DFT results

[PBEsol] UPAs (P4/nmm): a-axis length = 3.812 Å, length of lattice vector c = 7.787 Å, density = 10.10 g/cc, average nearest-neighbour interatomic distance = 2.715 Å, shortest interatomic distance d_min = 2.695 Å
[r2SCAN] rhombohedral perovskite LaAlO3, lead dopant on an aluminum site, with 7.14% lead: a-axis length = 5.446 Å, length of lattice vector c = 13.22 Å, average nearest-neighbor distance at the 6-coordinate dopant site = 2.186 Å, relative change in mean atomic volume = 3.787 %
[r2SCAN+rVV10] Pb4SnS5 (C2/m): a-axis length = 7.239 Å, lattice parameter b = 4.179 Å, length of lattice vector c = 17.23 Å
[r2SCAN] Pd7SnP2Te2 (I4/mmm): a-axis length = 3.945 Å, length of lattice vector c = 28.60 Å
[r2SCAN] Y2Zn2In (P4/mbm), lanthanum dopant on an yttrium site, site fraction 1/12: a-axis length = 7.215 Å, length of lattice vector c = 4.408 Å, average nearest-neighbor distance at the 15-coordinate dopant site = 3.431 Å, relative change in mean atomic volume = 1.177 %
[r2SCAN] Pd5AuIn4 (P4/mmm), lithium dopant on a gold site, site fraction 1/4: a-axis length = 3.283 Å, length of lattice vector c = 15.85 Å, average nearest-neighbor distance at the 14-coordinate dopant site = 2.958 Å, relative change in mean atomic volume = -0.504 %
[r2SCAN] Co3Ni (I4/mmm), Zn substituting for Co (site 2 of 2), 1 in 24: a-axis length = 3.528 Å, length of lattice vector c = 6.911 Å, average nearest-neighbor distance at the 12-coordinate dopant site = 2.515 Å, relative change in mean atomic volume = 0.632 %
[r2SCAN] MgY2Ni (P4/mmm): a-axis length = 3.452 Å, length of lattice vector c = 7.891 Å
[r2SCAN] ScCu6Si2 (P4/mmm), hafnium dopant on a scandium site, site fraction 1/4: a-axis length = 3.786 Å, length of lattice vector c = 8.224 Å, average nearest-neighbor distance at the 16-coordinate dopant site = 2.998 Å, relative change in mean atomic volume = -0.563 %
[r2SCAN] LaNi2Al5 (Immm), manganese dopant on a nickel site, site fraction 1/8: a-axis length = 4.017 Å, lattice parameter b = 7.070 Å, length of lattice vector c = 9.671 Å, average nearest-neighbor distance at the 7-coordinate dopant site = 2.515 Å, relative change in mean atomic volume = 0.996 %
[r2SCAN] MoNi2 (P6/mmm): a-axis length = 4.069 Å, length of lattice vector c = 2.507 Å, density = 9.853 g/cc, average nearest-neighbour interatomic distance = 2.402 Å, shortest interatomic distance d_min = 2.349 Å
[HSE06] Pb3O4 (Pbam), iron dopant on a lead site (site 2 of 2), site fraction 1/12: a-axis length = 7.492 Å, lattice parameter b = 9.844 Å, length of lattice vector c = 3.422 Å, average nearest-neighbor distance at the 6-coordinate dopant site = 2.511 Å, relative change in mean atomic volume = 3.227 %
[r2SCAN] TiMo5IrAg (Pmm2), lead dopant on a silver site, site fraction 1/4: a-axis length = 5.014 Å, lattice parameter b = 5.041 Å, length of lattice vector c = 4.995 Å, average nearest-neighbor distance at the 12-coordinate dopant site = 2.864 Å, relative change in mean atomic volume = 1.046 %
[r2SCAN] AcFBrI, O substituting for F in a sheet, 1 in 9: a-axis length = 4.380 Å, thickness between the outermost atoms = 4.439 Å, average nearest-neighbor distance at the 3-coordinate dopant site = 2.372 Å, change in the in-plane area per atom = -1.646 %
[r2SCAN] Mg3Au2Zn2 (Cmmm): a-axis length = 4.066 Å, lattice parameter b = 19.10 Å, length of lattice vector c = 3.085 Å, density = 8.287 g/cc, average nearest-neighbour interatomic distance = 2.671 Å, shortest interatomic distance d_min = 2.437 Å
[r2SCAN] CoNi4Cu3 (P2/m): a-axis length = 4.316 Å, lattice parameter b = 2.470 Å, length of lattice vector c = 8.164 Å
[r2SCAN] La2Ir3ZnGe4 (C222): a-axis length = 6.124 Å, lattice parameter b = 6.125 Å, length of lattice vector c = 10.14 Å
[r2SCAN] Pd5ZnBi (P4/mmm), Sb substituting for Bi, 1 in 4: a-axis length = 3.957 Å, length of lattice vector c = 7.557 Å, average nearest-neighbor distance at the 8-coordinate dopant site = 2.705 Å, relative change in mean atomic volume = -0.831 %
[r2SCAN] AlB7P6As2 (P3m1): a-axis length = 3.262 Å, length of lattice vector c = 22.47 Å
[r2SCAN] HfTiN2O (I4mm), vanadium dopant on a titanium site, site fraction 1/5: a-axis length = 3.876 Å, length of lattice vector c = 10.36 Å, d_avg (doped site to nearest atom) = 1.718 Å, relative change in mean atomic volume = -0.596 %
[r2SCAN+rVV10] ordered WS0.5Se1.5 (Imm2): a-axis length = 3.266 Å, lattice parameter b = 26.10 Å, length of lattice vector c = 5.651 Å
[r2SCAN] Nb8Ir (I4/mmm): a-axis length = 9.763 Å, length of lattice vector c = 3.299 Å, density = 9.882 g/cc, average nearest-neighbour interatomic distance = 2.807 Å, shortest interatomic distance d_min = 2.802 Å
[r2SCAN] Y3PBi2 (P-3m1): a-axis length = 4.282 Å, length of lattice vector c = 10.72 Å
[r2SCAN] Hf4IrPd (P4/mcc), Au substituting for Pd, 1 in 4: a-axis length = 6.519 Å, length of lattice vector c = 5.561 Å, average nearest-neighbor distance at the 10-coordinate dopant site = 2.856 Å, relative change in mean atomic volume = 0.518 %